DFT results

Li2TaBiO6 [R3], +4.5% shear strain between [0001] and [11-20] by r²SCAN → median of the energy distribution of optical transitions 6.288 eV, elastic strain energy 7.099 meV per atom, τ_shear 4.598 GPa
ZnO2 [Pa-3], +3% uniaxial strain along [110], other dimensions held by r²SCAN → median of the energy distribution of optical transitions 9.798 eV, elastic strain energy 6.402 meV per atom, σ (uniaxial, tension positive) 7.072 GPa
LaSeO [Cmce], using the LaSO cell parameters by evGW0@PBEsol → median of the energy distribution of optical transitions 7.965 eV
InAl4As4Sb [I-4m2], P = 8 GPa by r²SCAN → median of the energy distribution of optical transitions 4.782 eV
Sr2Ca2Bi2Se [I4/mmm], at 1 GPa by PBEsol → median of the energy distribution of optical transitions 2.529 eV
ordered In0.5Al0.5Cl3 [C2], uniaxial [100] strain of +1% by EV93 → median of the energy distribution of optical transitions 9.815 eV
SiO2 [P6_322], -2.4% uniaxial deformation along [11-20], cell otherwise fixed by TASK → median of the energy distribution of optical transitions 17.22 eV
AuAlSnSe4 [C2], chemically ordered, C2 by B1WC → median of the energy distribution of optical transitions 4.211 eV